We ran r²SCAN+rVV10 on AlMe3 adsorbed on bare Ni(111) (coverage 1.20 per nm², intact) (remark: at best metastable, as a reacted form is lower in r2SCAN+rVV10) and found that its shortest Al-Ni bond length between adsorbate and surface is 2.37 Å, its shortest C-Ni bond length between adsorbate and surface is 2.10 Å, its largest change in Al–C bond distance upon adsorption is 0.235 Å and its largest change in C–H bond distance upon adsorption is 0.017 Å.
When AlH3(NMe3) adsorbed on bare NiAl(110) (coverage 1.08 per nm², intact) is calculated with rev-vdW-DF2, the shortest Al-Ni bond length between adsorbate and surface is 2.43 Å.
When AlH3(NMe3) adsorbed on bare NiSi(010), in the setting Pnma, whose b is the shortest axis (coverage 0.89 per nm², intact) is calculated with rev-vdW-DF2 (remark: may include a relaxation of the slab itself; the thin slab distorts; the surface is metastable, as it has a lower form; at best metastable, as a reacted form is lower in r2SCAN+rVV10), the shortest Al-Ni bond length between adsorbate and surface is 2.33 Å.